1. monoclinic HfO2 [P21/c], Rh in an interstitial position (Rh(i)), total magnetic moment 0 μB for q = +3 and 1 μB for q = +2: DD-r²SCAN generalized coordinate change ΔQ, charge states +3/+2 4.17 amu^½ Å, maximum atomic displacement between charge states +3 and +2 0.49 angstrom
2. amorphous In-Ga-Zn oxide (In:Ga:Zn = 2:1:3), O atom (bonded to 2 In, 1 Ga and 1 Zn; 3.08 Å from the defect) at interstitial H (charge -1; as a hydroxyl; nearest metals Zn at 2.4 Å, Ga at 2.5 Å, In at 2.7 Å, In at 2.7 Å and In at 2.7 Å): LAK on r²SCAN geometries (remark: such values missed their lab check; a learned potential made the glass; metals trap two of the electrons, and in HSE06 such forms are almost never as stable as charge +1; includes a lasting rearrangement of the glass) C_Q(¹⁷O) -2.13 MHz
3. wurtzite GaN [P63mc], Ag on Ga's site, net spin 3 μB at charge +1 and 2 μB at charge 0: DD-r²SCAN generalized coordinate change ΔQ, charge states +1/0 1.30 amu^½ Å, maximum atomic displacement between charge states +1 and 0 0.07 angstrom
4. reaction Rh(C2H4)2Cp(g) + 5/2 CH3CH(CH3)OH(g) → Rh(s) + 5/2 CH3C(CH3)O(g) + 9/2 C2H4(g): optB88-vdW//rev-vdW-DF2 (remark: this method missed its lab check, putting depositions too far uphill) electronic energy change of the reaction, ΔE 1.79 eV, free energy of reaction, ΔG_r, at 200 °C and a partial pressure of 1 bar for each gas -1.50 eV, free energy of reaction, ΔG_r, at 300 °C and a partial pressure of 1 bar for each gas -2.11 eV, free energy of reaction, ΔG_r, at 400 °C and a partial pressure of 1 bar for each gas -2.71 eV
5. CaIn2 [P63/mmc], structure optimized with r2SCAN: HSE06 + Boltzmann transport with a constant relaxation time (remark: the same calculation in r2SCAN missed its lab check on Hall coefficients for a constant mean free path; the mean Hall coefficient's sign depends on the scattering that is assumed; so anisotropic that a polycrystal's value can lie far from the mean) weak-field ordinary Hall coefficient at 295 K with the magnetic field along the a axis 46.3 ×10⁻¹⁰ m³/C, weak-field ordinary Hall constant at 295 K for a c-axis field (positive if hole-like) 14.6 ×10⁻¹⁰ m³/C, directionally averaged low-field Hall coefficient R_0 at T = 295 K 35.7 ×10⁻¹⁰ m³/C
6. YPd2In [Fm-3m], r2SCAN structure: PBEsol + Boltzmann transport with a constant relaxation time (remark: the same calculation in r2SCAN missed its lab check on Hall coefficients for a constant mean free path; the lattice has imaginary phonons at 295 K in one or more functionals; the mean Hall coefficient's sign depends on the scattering that is assumed) ordinary R_H (295 K, B → 0) -0.027 ×10⁻¹⁰ m³/C
7. InGaZnO4 (amorphous, low density, 5.53 g/cm³), O atom (of a hydroxyl; neighbours Ga at 1.91 Å (which has 4 O), In at 2.08 Å (5 O); H at 0.989 Å; 0.99 Å from the defect) at interstitial H (charge +1; as a hydroxyl; nearest metals Ga at 2.4 Å, Ga at 2.5 Å, In at 2.7 Å, Ga at 2.8 Å and In at 3.5 Å): LAK ΔSCF on r²SCAN geometries (remark: a learned potential made the glass; without the cell's charged background, about 0.2 eV higher per unit of positive charge) O 1s core-level binding energy shift relative to the O average in the defect-free film 1.78 eV
8. clean TiN(100) surface, reaction Mo(PhEt)2 → C16H19Mo* + H* (by C-H scission, on the surface's metal atoms; Mo(PhEt)2 = bis(ethylbenzene)molybdenum) at a full inhibitor layer of pyridine (bound by pyridine → C5H4N* + ½ H2; 4.5 per nm²), less one molecule per cell,, 1.78 nm² periodic slab model: optB88-vdW//r²SCAN+rVV10 (remark: not checked against measurements; a structure isn't fully relaxed; other bonds change too) energy change of reaction from isolated reactants to adsorbed products -0.19 eV
9. oxidation by aqueous H2O2 of the Si–Si bond in silicon modeled as a SiH2(OH)–SiH2OH cluster, 3 extra explicit H2O, [etchant] = 1 M, multistep oxidation pathway: r²SCAN-D4/SMD//B3LYP-D4 (remark: this method missed its lab check) Δ‡G at 25 °C (greatest increase from the reactants or any preceding local minimum) 67.5 kJ/mol, log10 of the reaction rate per bond in 1/s from the Eyring equation at 25 °C with 1 M etchant 1.0
10. Ti2N [P42/mnm], Mo migration by the vacancy mechanism, on Ti's site, paired with a vacancy of Ti: optB86b-vdW on r²SCAN geometries (remark: not checked against measurements) vacancy–solute binding energy, positive for attraction 0.22 eV
11. Al [Fm-3m], Cu-Ti pair (Cu on Al's site and Ti on Al's site), 108-site supercell: RPBE on rescaled r²SCAN geometries (remark: the same calculation in r2SCAN missed its lab check on indium's pairs in Cu and Ag; takes r2SCAN's k-mesh correction, which is too large for this functional; may not be converged with the k-mesh) binding energy of the lowest-energy configuration found (positive = attractive) 0.070 eV
12. c-BAs, Ni dopant on a B site (Ni(B)), q = -1, S = 2/2, without phonon–carrier scattering, n_def = 1×10²⁰ cm⁻³: HSE06 (partly with r²SCAN force constants) + T-matrix and Boltzmann transport (remark: the same calculation in r2SCAN missed its lab check on dopants that give free carriers; leaves out scattering by the defect's spin or reorientation; from a small supercell, whose images affect the defect strongly; rough, as an atom is too loosely held to be harmonic) suppression of the phonon thermal conductivity at 300 K 95 %, thermal resistivity increment ΔW (300 K) 12 m K/kW
13. hydroxylated α-Al2O3(0001) surface with 15.3 bridging OH groups per nm², C atom (in a molecule with no bond to the surface; bonded to H and 2 O) of intact adsorbed HCOOH, θ = 0.73 nm⁻²: r²SCAN+rVV10 length of the C–H bond 1.10 angstrom, shortest C–O bond 1.22 angstrom, length of the longest carbon–oxygen bond 1.30 angstrom, vertical distance above the highest heavy atom of the adsorbate-free surface 3.1 angstrom
14. beta-Si3N4 [P63/m], B on Si's site, charge 0, spin 1/2, about Cs symmetry, nucleus: B with 4 N at 1.57 to 1.74 Å, part of the defect, 1.74 Å from the atom with the most spin: r²SCAN on HSE06 geometries (remark: in a test radical the isotropic part was over 25% off the all-electron value) isotropic component of the boron-11 hyperfine interaction -14.6 MHz, A_dip(¹¹B) (A∥ = A_iso + 2A_dip) 1.33 MHz
15. one Cl atom on free-standing graphene with a six-atom hole (one ring) whose 6 rim atoms each carry one H: transition-state theory on HSE06-D3(BJ) on r²SCAN+rVV10 geometries (remark: not checked against measurements; rough, by a factor of ten or more; no tunnelling) base-10 logarithm of the through-sheet barrier-crossing rate in s⁻¹ (from the landing position, 25 °C) -16.0, base-10 logarithm of the through-sheet barrier-crossing rate in s⁻¹ (from the landing position, 400 °C) -0.6
16. reaction Ru(Me-amd)(CO)2* → Ru(CO)2* + Me-amd* on Ru(10-11), Me-amd: N,N'-dimethylacetamidinate: RPBE//rev-vdW-DF2 (remark: this method puts whole depositions too far uphill) reaction energy for separately adsorbed reactants and products -0.29 eV
17. a shorted capacitor of polar (Pca21) Hf0.5Zr0.5O2 (001) between Mo(110) electrodes, 8 cation planes thick, ordered alloy, bcc Mo strained to fit the film, abrupt single-domain model, polarization counted from cubic fluorite, with W in place of all the outermost cations and 1 O added for each outermost cation at its top interface, at the top electrode: TASK on r²SCAN+rVV10 geometries (remark: the same calculation in r2SCAN+rVV10 missed its lab check; includes any change in the interface's bonding) n-type Schottky barrier for P away from the electrode relative to P toward it 0.86 eV
18. a-SiO2 (4.1 OH/nm²), O atom (in a molecule with no bond to the surface; bonded to C; accepting 2 H bonds from O) of intact adsorbed acetylacetone (enol), θ = 0.69 nm⁻²: PBEsol ΔSCF on r²SCAN+rVV10 geometries (remark: not checked against measurements; one small patch, and a learned potential made the glass; the surface is metastable, as it has a lower form) O 1s core-level shift vs. C-bonded O in gaseous Hacac 0.36 eV
19. Si2N2O [Cmc21], complex formed by an Al dopant on a Si site and a vacancy on the N sublattice (Al(Si)–V(N)), charge -1, spin 1/2, about C1 symmetry, nucleus: Al with 1 O at 1.73 Å and 2 N at 1.85 to 1.86 Å, part of the defect, 2.69 Å from the atom with the most spin: r²SCAN on HSE06 geometries aluminum-27 nuclear quadrupole coupling eQV_zz/h 6.78 MHz, integrated spin magnetization in the atom's Voronoi volume 0.095 electrons
20. NiAl [Pm-3m], isolated [100] wire in vacuum, 2.14 nm in diameter,, 88-atom Al44Ni44 repeat unit, axial transport at 300 K: PBEsol on rescaled r²SCAN geometries (remark: not checked against measurements; the k-mesh may miscount a channel) G_ball 40.3 G₀, specific ballistic conductance G_b/A 0.866 ×10¹⁵ S/m², Sharvin conductance per unit area relative to the bulk value 0.870, bulk-normalized conductivity (CRTA, same τ as bulk) 0.561
21. Ca and Si co-doped wurtzite GaN (16.7% and 16.7% of cation sites, respectively), zero stress, one Ga32Ca8Si8N48 special quasirandom structure (SQS), single-domain: PBEsol (remark: not checked against measurements) stiffness tensor element c11 267 GPa, stiffness tensor element c12 118 GPa, stiffness tensor element c13 96 GPa, stiffness tensor element c33 273 GPa, stiffness tensor element c44 72 GPa
22. the gas-phase dissociation Ru(OAc)2⁺ → Ru(OAc) + OAc⁺ (rearranged): ωB97M-V//ωB97X-D3(BJ) (remark: not checked against measurements) fragmentation energy at 0 K 4.18 eV
23. amorphous In-Zn oxide (In:Zn = 5:1), In atom (neighbours O at 1.97, 2.00, 2.03 and 2.22 Å; nearest metal In at 3.00 Å; 2.42 Å from the defect) at an O vacancy (charge +2; the missing O was bonded to 1 In and 2 Zn; nearest metals In at 2.4 Å, Zn at 2.4 Å, Zn at 2.7 Å, In at 3.6 Å and In at 3.7 Å): r²SCAN (remark: not checked against measurements; a learned potential made the glass; without the cell's charged background, about 0.2 eV higher per unit of positive charge; with the core hole its sign may differ) In 1s binding energy shift in the initial-state approximation, relative to the In mean in the pristine film 0.57 eV, initial-state In 1s core-level binding energy shift relative to the same atom in the defect-free structure 1.09 eV
24. rutile TiO2 with 1 Si for Ti in 8 formula units, (110) film clamped to the lattice of IrO2, space group Cm, the ideal rutile cell's axes a ≤ b, single domain at 0 K and fixed strain: PBEsol (remark: the same calculation in r2SCAN+rVV10 missed its lab check; for one orientation of the dopants; the cell is polar, so this may be a frozen ferroelectric's response; undoped rutile TiO2 comes out much too soft) out-of-plane ε_r between E = −1 and +1 MV/cm 60.9, field-induced polarization perpendicular to the film at 1 MV/cm, for the stiffer field polarity 5.29 μC/cm², stored energy density at an out-of-plane field of 1 MV/cm in the stiffer direction 2.62 J/cm³